1. Y4Pd4AlBi [P4/m], +3% [100] uniaxial strain, lateral dimensions fixed: DFT-PBE avg. NN distance r$_{NN}$ 2.872 Å, shortest bond length from Y to its first coordination sphere 2.891 Å, maximum first-shell Y–neighbour separation r$_{max}$ 3.507 Å
2. 6H-SiC, input structure: variant 2 in space group P63mc: PET-OMAD-S (machine-learned potential) formation energy per atom -0.27 eV atom⁻¹; vs experiment: formation enthalpy -65.2 kJ/mol (6H, 298 K)
3. FeS, free-standing 2D crystal: DFT-PBEsol avg. NN distance r$_{NN}$ 2.156 Å, out-of-plane distance between the outermost atoms 2.442 Å, cell parameter a 3.554 Å, average distance from the S site to its 4 nearest neighbors 2.156 Å
4. Ni2GaAs [Pmn21], +2% uniaxial strain along [010]: PET-OMAD-S (machine-learned potential) atomic volume 13.3 Å3/atom